Calculated properties

| Formula | Symmetry | Case | expt. | Theory | Result |
|---|---|---|---|---|---|
| F6HfMn | No. 148 | - | F6HfMn (Fm-3m): density 4.25 g/cm³ (X-ray density, X-ray powder diffraction) | r2SCAN+U | shear modulus 16.3 GPa; Young's modulus 28.7 GPa; Poisson ratio -0.12; density 4.45 g/cm³; hydrostatic bulk modulus 4.6 GPa; universal anisotropy index 6.1 |
| Y4Rh2InGe4 | C2/m | - | - | r2SCAN | volume 20 Å³ per atom |
| FO3RbSe | No. 62 | - | - | r2SCAN | nearest neighbours (Se–O) 1.61 Å; nearest neighbours (Se–F) 1.78 Å; nearest neighbours (Rb–O) 2.93 Å |
| C2Nb3ScSn2 | No. 156 | 119Sn nuclear gamma resonance (NGR) spectrum | - | r2SCAN | mean isomer shift against CaSnO3 or SnO2 2.02 mm/s |
| P3Sc2Y | No. 71 | - | - | r2SCAN | states at the Fermi level per eV per atom of its element (Y 4d) 0.10; states at the Fermi level per eV per atom of its element (Sc 3d) 0.10; states at the Fermi level per eV per atom of its element (P 3p) 0.080 |
| Cu2GeNi | No. 139 | - | - | r2SCAN | nearest neighbours (Cu–Cu) 2.48 Å; nearest neighbours (Ni–Ge) 2.48 Å |
| Ni2Sc3Zn4 | No. 12 | - | - | r2SCAN | interband ε2 (3 eV) 12; interband ε2 (5 eV) 7.4 |
| Au2CaCuIn3Y2 | No. 38 | - | - | r2SCAN | volume 22 Å³ per atom |
| RbNb4Br11 | Pmma | - | - | r2SCAN+rVV10 | electron mass (along b) 1.6 m_e; electron mass (along c) 2.2 m_e; electron mass (along a) 12 m_e |
| CRu2Sn2Y2 | No. 12 | - | - | r2SCAN | states at the Fermi level 0.52 per eV per atom |
| BaFe4O7Y | No. 5 | - | - | r2SCAN+U | electron mass (at 13° from c) 22 m_e; electron mass (at 13° from the normal to the bc plane) 32 m_e |
| CLa3S2 | No. 15 | - | - | r2SCAN | electrons per atom (filled shells, La 5d) 1.9; electrons per atom (filled shells, La 4f) 0.2; band centre from the Fermi level (filled shells, La 4f) -2.42 eV; electrons per atom (filled shells, C 2p) 3.2; band centre from the Fermi level (filled shells, C 2p) -1.52 eV; electrons per atom (filled shells, S 3p) 4.6 |
| Ru3W | No. 139 | - | - | r2SCAN | mean Bader charge (W) 0.90 e; mean Bader charge (Ru) -0.30 e |
| C18H24FeN14O6 | No. 148 | - | - | r2SCAN | r2SCAN gap without the coupling 1.57 eV |
| Cl6Cs2RbZr | No. 166 | - | - | r2SCAN+rVV10 | electron density of states mass 2.4 m_e; effective density of conduction states at 300 K 9.6e+19 per cm³; distance to the next conduction band of its spin 0.00 eV; distance to the conduction bottom of the other spin 0.37 eV; hole mass 11 m_e; hole density of states mass 11 m_e |
| La2RuPd3Ge4 | P-4m2 | 99Ru Mössbauer spectrum | - | r2SCAN | isomer shift against Ru metal (Ru) -0.47 mm/s; quadrupole coupling (Ru) -0.22 mm/s; field gradient Vzz (Ru) -2.78 ×10²¹ V/m²; field gradient's asymmetry (Ru) 0.00 |
| AsCTa2 | No. 194 | - | - | r2SCAN | interband ε2 (3 eV) 13; interband ε2 (5 eV) 13 |
| C16H12O4Sn | No. 114 | - | - | r2SCAN+rVV10 | field gradient Vzz (Sn) 1.52 ×10²¹ V/m²; field gradient's asymmetry (Sn) 0.00; field gradient Vzz (O) 13.5 ×10²¹ V/m²; field gradient's asymmetry (O) 0.01; quadrupole coupling size (O) 8.39 MHz; highest NQR line (O) 2.52 MHz |
| NbSbZr3 | No. 12 | - | - | r2SCAN | electrons per atom (filled shells, Sb 5p) 3.6; band centre from the Fermi level (filled shells, Sb 5p) -3.68 eV |
| GeHfTa | No. 139 | - | - | r2SCAN | nearest neighbours (Ta–Ta) 2.73 Å; nearest neighbours (Hf–Ge) 2.77 Å |
| Sc11Co4In9 | Cmmm | - | - | r2SCAN | magnetic moment 0.0 μB per atom |
| AuBaSb | No. 187 | - | - | r2SCAN+rVV10 | states at Fermi level with spin-orbit coupling 0.12 per eV per atom |
| EuO8Re2 | No. 164 | - | - | HSE06 | theoretical band gap 1.1 eV |
| CoN4Zr6 | No. 63 | - | - | r2SCAN | plasma frequency 3.08 eV; rms Fermi velocity 3.62 ×10⁵ m/s; resistivity times mean free path 20.0 ×10⁻¹⁶ Ω m²; lowest plasma frequency 2.00 eV; highest plasma frequency 3.53 eV; resistivity times mean free path along best axis 15.9 ×10⁻¹⁶ Ω m² |